Simulation summary

r²SCAN-D4//ωB97X-D3(BJ) gives the gas-phase dissociative ionization e⁻ + GaH3(thf) → GaH2(thf)⁺ + H + 2 e⁻ (thf: tetrahydrofuran) (remark: not checked against measurements) a thermodynamic threshold (T = 0 K) of 8.76 eV.
transition-state theory on r²SCAN+rVV10 predicts that HfCl4 adsorbed on a full inhibitor layer of aniline (bound by aniline → C6H6N* + H*; 4.5 per nm²), less one molecule per cell, on bare C54-phase TiSi2(001) (1.57 nm² periodic slab, gas held at 10 Pa) (remark: not checked against measurements; the slab has a lower form; with estimated vibrations) has a log10 of the equilibrium fractional coverage by the intact molecule at 250 °C, ignoring reactions of -7.3.
HSE06 on r²SCAN+rVV10 geometries predicts that an isolated MgO(210) slab of 11 cation planes built from the B1 (Fm-3m) phase (unpassivated) (remark: not checked against measurements; the k-mesh can miss a band edge) has a χ (bulk CBM, two-surface average) of -0.37 eV.
r²SCAN + dilute-defect thermodynamics gives YAl3 [P6_3/mmc, hexagonal] (0.2 atomic percent excess aluminum) (remark: this method missed its lab check on diffusion in compounds) an in-plane (⟂ c) effective diffusion activation energy at 300 °C, Al vacancy mechanism, including formation and migration terms of 4.14 eV, an Arrhenius activation energy of D_⊥c for the Al antisite-vacancy pair at 300 °C, including defect formation and migration of 3.67 eV, an Arrhenius activation energy of D_⊥c for the Y antisite-vacancy pair at 300 °C, including defect formation and migration of 8.22 eV and an E_a,eff(Al_i, basal, 300 °C), formation + migration of 3.07 eV.